First-principles data

We ran r2SCAN on AgAuPd$_{8}$ in P2/m, No. 10 (on the lattice of Cu8AgAu) and found that its θ$_{D}$^el is 350.6 K.
We ran MACE-MPA-0 (machine-learned potential) on InNb$_{15}$ in Pm-3m, No. 221 and found that its ΔH$_{f}$ is 0.00 eV atom⁻¹.
When Hg2Ge2Sb3P in C2 is calculated with r2SCAN, the ΔH$_{f}$ is 0.07 eV atom⁻¹.
We ran vdW-DF-C09 on Ag$_{3}$Li$_{4}$Rh in R-3m, No. 166 and found that its electronic DOS in a window of about ±0.2 eV centered on the Fermi energy is 0.288 states/eV per atom.
We ran rMS-RPBEl on InCrGaF6 in C2 (remark: doubtful: it includes the strain energy of another functional's geometry) and found that its ΔH$_{f}$ is -2.14 eV atom⁻¹.
We ran LAK on La6LuGaO in F-43m (remark: doubtful: it includes the strain energy of another functional's geometry) and found that its ΔH$_{f}$ is -0.72 eV atom⁻¹.
When AgC$_{2}$KN$_{2}$ in R-3m, No. 166 is calculated with HSE06, the computed E$_{g}$ (direct) is 5.044 eV and the direction-averaged hole mass m$_{h}$ (harmonic mean) is 3.149 mₑ.
We ran r2SCAN on Ga$_{2}$Mo$_{3}$Ru$_{3}$ in R3m, No. 160 and found that its computed band-gap energy is 0.00 eV.
We ran r2SCAN on BiCl$_{6}$InRb$_{2}$ in Fm-3m, No. 225 and found that its lowest photon energy hν with α ≥ 10 μm⁻¹ is 2.122 eV, its spectral reflectance at 589 nm is 20.32 %, its refractive index at 589 nm is 2.547, its optical extinction coefficient at a wavelength of 589 nm is 0.451, its refractive index at 193 nm is 1.518 and its optical extinction coefficient at a wavelength of 193 nm is 0.847.
We ran GLLB-SC on Cd$_{4}$Mg$_{3}$S$_{2}$Te$_{6}$Zn in Cm, No. 8 and found that its electron effective mass m* is 0.16 mₑ.
When CoPt$_{2}$Sc$_{3}$ in P4/mmm, No. 123 (at 12 GPa) is calculated with LDA (remark: doubtful), the largest local spin magnetic moment μ$_{spin}$ is 0.072 Bohr magnetons.
We ran HSE06 on MoSe$_{6}$TaTi in P3m1, No. 156 and found that its computed band-gap energy is 0.00 eV.